alpha-quartz SiO2 (P3221), B on Si's site next to a vacancy of O, charge 0, spin 1/2, about C1 symmetry, nucleus: Si with 3 O at 1.62 to 1.63 Å, with the most spin by DD-PBE0 on HSE06 geometries (remark: the isotropic part lacks core polarization) → ²⁹Si isotropic hyperfine coupling constant -1182 MHz, axial component b of the ²⁹Si hyperfine tensor (A∥ = a + 2b) -59.5 MHz
low-density amorphous InGaZnO₄ (5.53 g/cm³), Zn atom (bonded to 4 O at 1.94 to 2.07 Å), quenched sample no. 5, free of defects by HSE06 on r²SCAN geometries (remark: such values missed their lab check; a learned potential made the glass) → ⁶⁷Zn quadrupole coupling C_Q (eQV_zz/h) 19.8 MHz
H adatom on clean α-Al₂O₃(0001), coverage of 0.73 nm⁻² by r²SCAN+rVV10 → Bader charge on the adsorbate (net, positive for electron loss) 0.62 e, ΔE_vac on adsorption 0.44 eV, absolute net spin population of the adsorbate from Hirshfeld analysis 0.02 μ_B
gaseous CrOF⁺, triplet, cation of: fluorooxochromium by ωB97X-D3(BJ) → ω_1 (harmonic, 3 modes in ascending order) 221 cm^-1, ω_2 (harmonic, 3 modes in ascending order) 820 cm^-1, ω_3 (harmonic, 3 modes in ascending order) 1180 cm^-1
clean W(110) surface, (dimethylamino)trimethylsilane adsorbed, 1.13 nm² surface unit cell, gas-phase pressure of 10 Pa by transition-state theory on rev-vdW-DF2//r²SCAN+rVV10 (remark: this method missed its lab check on desorption) → log10(θ) at adsorption-desorption equilibrium for the intact molecule, 250 °C, reactions ignored -4.5
one Al atom on a free-standing 1H-MoS₂ monolayer with a top-bottom S vacancy pair at the closest possible separation by HSE06+rVV10 on r²SCAN+rVV10 geometries (remark: not checked against measurements; assumes that the spin changes freely) → trans-sheet penetration energy barrier measured from the as-landed position 2.36 eV
ZrO2 (Pca21), interstitial H by hybrid DFT (HSE06) (remark: a lower state may be missing; the host's gap may be too narrow) → (+1/-1) defect level above the top of the valence band 3.98 eV, (+1/-1) defect level below the bottom of the conduction band 1.54 eV
Si, B_Si–Ge_Si center, charge -1, C3v symmetry, local vibrational mode: the 2nd highest of 2 by DFT (r2SCAN) → kinetic energy distribution (KED) fraction for the B atom in the defect 0.82, fraction of the mode's kinetic energy on a Si atom 2.08 Å from the defect's B atom (largest fraction among 3 such atoms) 0.04, squared amplitude of the normalized mass-weighted eigenvector on a Si atom 2.08 Å from the defect B, 2nd largest of 3 such values 0.04, 3rd largest fractional contribution to the mode kinetic energy among the 3 Si neighbors 2.08 Å away from the B of the defect 0.04, squared amplitude of the normalized mass-weighted eigenvector on a Ge atom 2.15 Å from the defect B 0.03, vibration angle of the defect's B atom from a ⟨111⟩ direction 0 °
reaction cyclo[C(CH2CH3)CH2CHCHCHCH]* → PhEt* + H* on Mo(111), PhEt: ethylbenzene by rev-vdW-DF2 → breaking C-H bond distance at the TS 1.54 angstrom, magnitude of the TS imaginary frequency with the slab atoms held fixed 828 cm^-1, net Bader charge on the adsorbate in the activated complex -1.18 e, ZPVE correction to the forward barrier height -0.16 eV
unfunctionalized TiN(100), ordered monolayer of the phosphonic acid C12H27O3P (R-PO(OH)2 → RPO3* + H2, R = dodecyl), molecules packed at 3.74 per nm², 1 to a cell by BEEF-vdW on rev-vdW-DF2 geometries (remark: not checked against measurements) → reaction energy per molecule relative to the uncoated surface and gas-phase molecules (negative = favorable) -3.14 eV, WF of the uncoated surface 3.15 eV
gas-phase reaction Si(NH2)(NMe2)3 → Si(NMe2)3 + NH2 by PBE0-D3(BJ) → initial-state Si-N bond length for the ligand that is lost 1.719 angstrom, overall Wiberg-Mayer bond order between the leaving ligand and the rest of the complex 0.84, relaxed bond force constant k_relaxed for the bond that dissociates 383 N/m, Σq_Bader over the atoms of the leaving ligand, reactant state -0.79 e, electronic dissociation energy to frozen fragments 469 kJ mol⁻¹
Σ19 (116)[11̄0] STGB in fcc Cu by DFT-PBEsol (remark: the same calculation in r2SCAN missed its lab check; a lower structure may exist; may depend on the cell's size) → EGB 0.786 J/m²
surface-hydroxylated m-HfO₂(001) (7.6 OH_br/nm²), reacted SiMe3Cl (split into C3H9Si (on O) and Cl (on Hf)), surface coverage 0.95 nm⁻² by r²SCAN on r²SCAN+rVV10 geometries (remark: other products may be lower) → vacuum-level shift upon adsorption (vs. the adsorbate-free surface) -0.14 eV
tetragonal CuAl₂ (I4/mcm), freestanding (110) thin film (t = 1.84 nm), 17-atomic-layer slab with two Al-terminated surfaces, each cleaved 1.35 Å above the underlying Al layer, top side carrying an ordered F adlayer of 4.9 × 10¹⁴ atoms/cm² by PBEsol on rescaled r²SCAN geometries (remark: not checked against measurements) → adsorption energy per F atom relative to ½ F₂ (negative = bound, no ZPE) -4.58 eV
gas-phase reaction AsF → As + F by a collision-limit estimate on r²SCAN-D4//PBE0-D3(BJ) (remark: not checked against measurements) → upper-bound log10 k(p→∞) at 200 °C, with k in s⁻¹ -31.0, upper-bound log10 k(p→∞) at 300 °C, with k in s⁻¹ -23.0, upper-bound log10 k(p→∞) at 400 °C, with k in s⁻¹ -17.3
amorphous In-Ga-Zn-O (In:Ga:Zn = 1:3:2), O atom (bonded to 1 Ga and 2 Zn at 1.81 to 1.92 Å), quenched sample no. 7, free of defects by DFT (r2SCAN) (remark: such values missed their lab check; a learned potential made the glass) → electric quadrupole coupling constant C_Q of the O-17 nucleus 5.74 MHz, EFG asymmetry parameter η 0.34
wurtzite AlN doped with Zr (6.25% of cation sites), charge-compensated by cation vacancies (2.08% of cation sites), (0001) film, biaxial strain ε = -1%, one quasi-random cation arrangement in an Al₄₄Zr₃N₄₈ cell by DFT (LDA) (remark: the same calculation in r2SCAN+rVV10 missed its lab check) → ordinary component of the high-frequency dielectric tensor, E ⊥ c 4.73, electronic contribution-only relative permittivity ε∞,33, 3 ∥ c 5.00
Ti at the coincidence interface of Rh(111) with N-terminated TiN(111), one solute atom per 1.00 nm², matched at 16:13 surface cells, rotated by 13.9°, TiN strained by -0.4% and -0.4% by RPBE (remark: the same calculation in r2SCAN missed its lab check; an idealized interface, with no sites tried inside the TiN) → ΔW_sep per solute atom (Rice-Wang), solute on the Rh fracture surface, negative for embrittlement 0.91 eV
pre-reaction adduct in the vapor-phase ligand substitution HfF₄ + SiH₃N(CH₃)₂ → Hf(N(CH₃)₂)F₃ + SiH₃F, spin multiplicity 1 by r²SCAN-D4//ωB97X-D3(BJ) (remark: not checked against measurements) → H(298 K) − ΣH(free reactants, 298 K) -88.6 kJ mol⁻¹
H₂* → 2 H* on I-precovered Ru(0001) (5.9 I/nm²), supercell area of 1.02 nm² by harmonic transition-state theory on RPBE//rev-vdW-DF2 → log10 of the rate constant of the forward reaction in s⁻¹ at 200 °C 12.8, log10 of the rate constant of the forward reaction in s⁻¹ at 300 °C 12.9, log10 of the rate constant of the forward reaction in s⁻¹ at 400 °C 12.9, log10 of the reverse rate coefficient in s⁻¹ per surface site at 300 °C, for unit coverages of the reacting species 11.8, log10 of the reactive sticking coefficient at 300 °C, neglecting site blocking by the layer -0.4
adsorbed C₂H₅ on the Mo–Si-terminated t-MoSi₂(110) surface (t = tetragonal) by rev-vdW-DF2 (remark: this method missed its lab check) → ΔE_form (ref. CH₄(g) and H₂(g)) 1.02 eV
amorphous In-Zn oxide (In:Zn = 1:3), In atom (bonded to 5 O; 3.84 Å from the defect) at an O vacancy (charge 0; the missing O was bonded to 2 In and 2 Zn; nearest metals In at 1.7 Å, Zn at 2.3 Å, In at 2.5 Å, Zn at 2.6 Å and Zn at 3.1 Å) by LAK on r²SCAN geometries (remark: such values missed their lab check, which had only other elements; a learned potential made the glass; it may ionize in a larger cell; includes a lasting rearrangement of the glass) → ¹¹⁵In nuclear quadrupole coupling constant (C_Q) 227 MHz
polar orthorhombic HfO₂ (space group Pca2_1) with 12.5% of the cations replaced by La and 6.25% by W, unstressed, one Hf₂₆La₄W₂O₆₄ special quasi-random structure, single-domain, long axis labelled 1, positive 3 along the polarization relative to the fluorite parent phase by DFT-PBEsol (remark: not checked against measurements) → elastic constant C11 278 GPa, elastic constant C22 331 GPa, elastic constant C33 336 GPa, elastic constant C23 126 GPa, elastic constant C13 95 GPa, elastic constant C12 119 GPa
noncentrosymmetric orthorhombic Pca2₁ polymorph of Hf₀.₅Zr₀.₅O₂, Hf₁₆Zr₁₆O₆₄ SQS (one configuration), (101) film, in-plane strain +2% biaxial, single domain, long axis labelled 1, polarization axis labelled 3 with its sense taken from the fluorite parent by DFT (LDA) (remark: not checked against measurements) → elastic constant C44 83 GPa, elastic constant C55 81 GPa, elastic constant C66 121 GPa
Ni(CO)(N₂)⁺ → Ni(N₂)⁺ + CO (gas phase) by ωB97M-V//ωB97X-D3(BJ) (remark: not checked against measurements; unsure, as CCSD(T) disagrees; the double hybrid and the other functionals disagree) → D(0 K) 1.68 eV
an isolated pair of neutral Sr and Pt atoms, lowest electronic state found, positive if the Pt end is positive by scalar-relativistic r²SCAN → μ at 0.8 Å separation -4.36 D, μ at 0.9 Å separation -3.81 D, μ at 1 Å separation -4.14 D, μ at 1.1 Å separation -4.63 D, μ at 1.2 Å separation -5.08 D, μ at 1.3 Å separation -5.41 D
hexagonal TaSi₂ (P6₂22), neutral point defect Vac_Si, reference state for the removed atom: pure Si by PBEsol on rescaled r²SCAN geometries (remark: not checked against measurements) → defect formation enthalpy ΔHf 2.31 eV
gas-phase ion-pair formation e⁻ + Ge(CH2Ph)Cl3 → GeCl3⁻ + CH2Ph⁺ + e⁻ by PBE0-D3(BJ)//ωB97X-D3(BJ) (remark: not checked against measurements) → minimum energy thermochemically required for the reaction at 0 K 6.27 eV
Zn substituting for Al at the Σ3 (112)[1-10] symmetric tilt grain boundary in CsCl-type NiAl, 1.24 solute atoms per nm² by DFT (r2SCAN) (remark: not checked against measurements) → segregation energy from the same sort of site in bulk NiAl (negative if bound) at the most stable site -0.19 eV
PdAl (P213), (201) surface, outer planes as cut: Pd/Pd/Al/Al at depths of 0.0/0.2/0.4/0.7 Å by r²SCAN+rVV10//rev-vdW-DF2 (remark: not checked against measurements) → workfunction 4.16 eV
amorphous Si₃N₄ with surface densities of 4.3 NH₂ and 4.3 NH per nm², reaction N-[C3H7Cl2Si]* + MoCl5 → N-MoCl4* + [C3H7Cl2Si]Cl at a full inhibitor layer of trichloro(propyl)silane (bound by Si(nPr)Cl3 + H* → SiC3H7Cl2* + HCl; 2.6 per nm²), less one molecule per cell,, 1.16 nm² surface unit cell, gas-phase pressure of 10 Pa by transition-state theory on HSE06-D3(BJ)//r²SCAN+rVV10 (remark: not checked against measurements; from a constrained structure, not a true saddle; its edge-sharing tetrahedra may be unusually reactive; one patch of a glass that a learned potential made; the slab has a lower form; with estimated vibrations) → log10 of the forward rate constant from the adsorbed state (s⁻¹) at 400 °C -7.0